First-principles data

Within PW6B95-D3(BJ)//ωB97X-D3(BJ), the post-reaction complex of the gas-phase protolysis PtF$_{6}$ + HCl → PtClF$_{5}$ + HF (triplet state) (remark: not checked against measurements; strong spin-orbit coupling is left out) is found to have an enthalpy at 298 K relative to the separated reactants of -109.0 kJ/mol.